First-principles data

SiF(CH₃)₃ adsorbed on the Mo (110) facet was studied in optB88-vdW//rev-vdW-DF2 (remark: the same calculation in rev-vdW-DF2 missed its lab check), where its E_ads (negative if bound) equals -0.65 eV and its ΔE_form (ref. CH₄(g), SiH₄(g), HF(g), H₂(g)) equals -1.41 eV.
Within r2SCAN, a Zn atom (bonded to 4 O; 3.33 Å from the defect) at interstitial H (charge -1; as H on metal; nearest metals Zn at 1.7 Å, Zn at 1.7 Å, Zn at 1.8 Å, In at 2.9 Å and Zn at 3.3 Å) in amorphous In-Ga-Zn-O (In:Ga:Zn = 5:1:6) (remark: such values missed their lab check; a learned potential made the glass; usually not the lowest form at this charge; includes a lasting rearrangement of the glass; the sign means little, as η is near 1) is found to have a C_Q (e²qQ/h) of ⁶⁷Zn of 17.2 MHz and an EFG tensor asymmetry of 0.92.